crystal; case; method; remark; domain-wall binding energy of the defect (positive = bound) [eV]; magnitude of the energy change of the defect from one domain to the other [eV]
Sc replacing Zn at the 180° (21-30) DW in wurtzite-phase ZnO; an IDB* with a kink every 2½ cells, whose step moves those kinks, charge +1, one defect per 89 Å² of wall; LDA on r2SCAN+rVV10 geometries; "not checked against measurements; uncorrected for its images' field, which can attract the wall"; 0.058; 0.000
Zr-doped 180° (110) domain wall (Zr on the Hf site) in the polar orthorhombic Pca2_1 phase of HfO2; with the tetragonal pattern reversed and the polar layers in register, charge 0, defect at (0, 0, 0) of the non-polar parent's cell, one defect per 73 Å² of wall; HSE06 on r2SCAN+rVV10 geometries; not checked against measurements; -0.002; 0.002